Simulation summary

r²SCAN+rVV10 in VASP gives POCl3 adsorbate on a hydroxylated α-Al2O3(0001) surface with a bridging OH coverage of 15.3 per nm² (adsorbed as the whole molecule, 0.73 per square nanometre) (remark: not checked against measurements) a binding energy to the surface (negative if bound) of -0.58 eV.
ωB97M-V//ωB97X-D3(BJ) gives the dissociation of CoHF2⁻ into CoHF and F⁻ in the gas phase (remark: not checked against measurements) a reaction energy for dissociation at 0 K of 3.22 eV.
ωB97M-V//ωB97X-D3(BJ) gives the gas-phase dissociation Ta(O)Me2⁺ → Ta(O)Me⁺ + CH3 (remark: not checked against measurements) a reaction energy for dissociation at 0 K of 3.40 eV.
RPBE gives the Σ31 (7-32)[11-2] symmetric tilt grain boundary in fcc Cu (remark: not checked against measurements; a lower structure may exist; may depend on the cell's size) a work of separation, W_sep of 2.08 J m-2.